DFT results

diamond cubic Si (Fd-3m), vacancy of Si next to interstitial O, charge +1, spin 1/2, about C2v symmetry, nucleus: Si with 4 Si at 2.36 Å, 5.74 Å from the atom with the most spin, mean of 4 alike
functional: PBEsol on HSE06 geometries
remark: another electronic state than HSE06's
local spin population from Voronoi analysis: 0.008 electrons